Crystal & Space group & Method & Net moment [μB per atom] \\
\hline
hexagonal LiVNBr & P-6m2, hexagonal & PBE+D3(BJ) & 0.10 \\